Computed values

At the r²SCAN+rVV10 level, PtTeCl₂ (P1̄) shows a V/N of 24.5 Å^3/atom.
At the HSE06 hybrid DFT level, UWN4 (P4/mmm) shows a V/N of 10.7 Å^3/atom.
According to r2SCAN meta-GGA, ZrTa₂MoGe₂ (Fmm2) has a V/N of 17.1 Å^3/atom.
At the HSE06 hybrid DFT level, AuInSTe (Cm) shows a V/N of 29.6 Å^3/atom.
At the DFT (PBEsol) level, Mn₈Co (I4/mmm) (remark: not the ground state; doubtful) shows a V/N of 10.3 Å^3/atom.
According to MACE-MPA-0 (machine-learned potential), Fe₂Pt₂Ni₅ (C2/m) has a V/N of 12.4 Å^3/atom.
At the r2SCAN meta-GGA level, LaIrCoO₆ (P312) shows a V/N of 12.7 Å^3/atom.
According to MACE-MPA-0 (machine-learned potential), NaSi₅Ge (Cmc2₁) (remark: doubtful: it relaxed to a cell whose proportions differ from the given one's by over 8%) has a V/N of 19.8 Å^3/atom.
According to DFT (PBEsol), double perovskite Sc₂MnNiO₆ (remark: not the ground state) has a V/N of 9.6 Å^3/atom.
At the DFT (PBEsol) level, chromium diarsenide (CrAs₂) (Cmc2₁) shows a V/N of 14.9 Å^3/atom.
At the vdW-DF-cx level, AgCu (R-3m) shows a V/N of 14.5 Å^3/atom.
According to DFT (PBEsol), ScMo₂AlIn₃ (Fmm2) has a V/N of 18.8 Å^3/atom.